Simulation summary

When a shorted capacitor of polar (Pca21) Hf0.5Zr0.5O2 (001) between Ti-ended TiN(111) electrodes (8 cation planes thick, ordered alloy, rock-salt TiN strained to fit the film, abrupt single-domain model, polarization counted from cubic fluorite, polarized from bottom to top, with one O vacancy in the outermost layer at the bottom interface, one per 79 Å², neutral cell) is calculated with PBEsol on r2SCAN+rVV10 geometries (remark: not checked against measurements; the film became distorted at an interface), the vacancy formation energy (relative to O2 at 0 K, uncorrected) is 5.54 eV.